Calculated properties

Crystal, Case, Method, Remark, Result
"neodymium-doped ZrO2 in the polar Pca2_1 phase, Nd on 6.25% of cation sites with compensating V_O on 1.56% of O sites", "ε = 0% (biaxial), (001) film, Zr30Nd2O63 SQS supercell, uniform P reversal, spacer and polar layers trading places", r2SCAN+rVV10, not checked against measurements, "ΔE_sw (switching barrier) 35.3 meV per formula unit; energy offset of the reversed-polarization state from the starting state, without dopant migration 23.1 meV per formula unit; c-axis spontaneous polarization, half the polarization change on switching 46.4 μC/cm2"
polar orthorhombic (Pca21) Hf0.5Zr0.5O2 with Al on 3.12% of the cation sites and H on 1.56% of the anion sites, "stress-free, one quasi-random Zr16Hf15AlO63H cell, uniform polarization reversal through the tetragonal structure", HSE06 on r2SCAN+rVV10 geometries, not checked against measurements, ΔE_sw (switching barrier) 47.8 meV per formula unit
ZrO2 in space group Pca2₁ (No. 29), "(011) thin film, -2% epitaxial strain, lowest unconstrained path found for ferroelectric switching of 32 f.u.", r2SCAN+rVV10, not checked against measurements; the path passes a structure below both polar states, ΔE_sw (switching barrier) 19.4 meV per formula unit
wz-Al0.67Sc0.33N with a cation-site Y concentration of 16.7%, "(0001) thin film, -2% epitaxial strain, one Al24Sc16Y8N48 SQS supercell, lowest unconstrained path found for ferroelectric switching of 48 f.u.", r2SCAN+rVV10, not checked against measurements, ΔE_sw (switching barrier) 55.1 meV per formula unit
Mg/Ge co-substituted wurtzite AlN with cation-site fractions of 12.5% Mg and 12.5% Ge, "cell relaxed to zero stress, single Al36Mg6Ge6N48 SQS, all units switched together via the layered hexagonal phase", r2SCAN+rVV10, not checked against measurements, "ΔE_sw (switching barrier) 234.9 meV per formula unit; energy offset of the reversed-polarization state from the starting state, without dopant migration -3.4 meV per formula unit; c-axis spontaneous polarization, half the polarization change on switching 133.1 μC/cm2"
polar o-ZrO2 co-doped with cation-site Ta (6.25%) and anion-site N (3.12%), "unstressed, one Zr30Ta2O62N2 SQS, uniform polarization inversion, SA-type oxygen displacement across the cation planes, Pbcm structure on the path", r2SCAN+rVV10, not checked against measurements, "ΔE_sw (switching barrier) 129.6 meV per formula unit; energy offset of the reversed-polarization state from the starting state, without dopant migration 6.3 meV per formula unit; c-axis spontaneous polarization, half the polarization change on switching 66.6 μC/cm2"
Hf0.5Zr0.5O2 in space group Pca2₁ (No. 29), "(011)-oriented film at +1% epitaxial strain, biaxial, one Hf16Zr16O64 special quasirandom structure, uniform switching through the t-phase", r2SCAN+rVV10, not checked against measurements, "ΔE_sw (switching barrier) 64.7 meV per formula unit; c-axis spontaneous polarization, half the polarization change on switching 51.2 μC/cm2; spontaneous polarization along the film normal 35.8 μC/cm2"
"Sr,W-codoped polar orthorhombic HfO2 (Pca2₁) with 3.12% Sr and 3.12% W on the cation sites", "zero stress, one Hf30SrWO64 SQS supercell, coherent switching path through the t-phase", r2SCAN+rVV10, not checked against measurements; probably an upper bound; the tetragonal structure is distorted, ΔE_sw (switching barrier) 63.6 meV per formula unit
polar orthorhombic (Pca21) ZrO2 with Ba on 3.12% of the cation sites and W on 3.12% of the cation sites, "stress-free, one quasi-random Zr30BaWO64 cell, lowest unconstrained path found for polarization reversal in 32 formula units", r²SCAN, not checked against measurements, ΔE_sw (switching barrier) 10.9 meV per formula unit
wurtzite ZnO with 2.08% of the anions replaced by S, "stress-free Zn48O47S supercell, coherent polarization reversal via the layered hexagonal structure", HSE06 on r2SCAN+rVV10 geometries, not checked against measurements, ΔE_sw (switching barrier) 138.7 meV per formula unit
"erbium-doped ZrO2 in the polar Pca2_1 phase, Er on 6.25% of cation sites with compensating V_O on 1.56% of O sites", "(111) thin film, +2% epitaxial strain, one Zr30Er2O63 SQS supercell, lowest unconstrained path found for ferroelectric switching of 32 f.u.", r2SCAN+rVV10, not checked against measurements, ΔE_sw (switching barrier) 11.7 meV per formula unit
"wurtzite ZnO with substitutional Na on 4.17% of cations, charge-compensated by O vacancies on 2.08% of the O sublattice", "cell relaxed to zero stress, single Zn46Na2O47 SQS, all units switched together via the layered hexagonal phase", r²SCAN, not checked against measurements, "ΔE_sw (switching barrier) 94.1 meV per formula unit; energy offset of the reversed-polarization state from the starting state, without dopant migration 1.0 meV per formula unit; c-axis spontaneous polarization, half the polarization change on switching 80.7 μC/cm2"
"Sc,V-codoped polar orthorhombic HfO2 (Pca2₁) with 6.25% Sc and 6.25% V on the cation sites", "fully relaxed at zero stress, one Hf28Sc2V2O64 special quasirandom structure, uniform switching path that exchanges the polar and spacer layers", r²SCAN, not checked against measurements; another path to the same state is lower, ΔE_sw (switching barrier) 26.0 meV per formula unit
"Sc,P-codoped polar orthorhombic Hf0.5Zr0.5O2 (Pca2₁) with 3.12% Sc and 3.12% P on the cation sites", "unstressed, one Hf15Zr15ScPO64 SQS, uniform polarization inversion, SA-type oxygen displacement across the cation planes, Pbcm structure on the path", HSE06 on r2SCAN+rVV10 geometries, not checked against measurements, ΔE_sw (switching barrier) 184.2 meV per formula unit
"gadolinium-doped HfO2 in the polar Pca2_1 phase, Gd on 6.25% of cation sites with compensating V_O on 1.56% of O sites", "ε = -3% (biaxial), (001) film, Hf30Gd2O63 SQS supercell, uniform P reversal, spacer and polar layers trading places", LDA, not checked against measurements, "ΔE_sw (switching barrier) 61.7 meV per formula unit; energy offset of the reversed-polarization state from the starting state, without dopant migration 28.7 meV per formula unit; c-axis spontaneous polarization, half the polarization change on switching 59.5 μC/cm2"
Mg/Sn co-substituted wurtzite GaN with cation-site fractions of 8.33% Mg and 8.33% Sn, "cell relaxed to zero stress, single Ga40Mg4Sn4N48 SQS, all units switched together via the layered hexagonal phase", LDA, not checked against measurements, "ΔE_sw (switching barrier) 397.4 meV per formula unit; energy offset of the reversed-polarization state from the starting state, without dopant migration 1.5 meV per formula unit; c-axis spontaneous polarization, half the polarization change on switching 132.0 μC/cm2"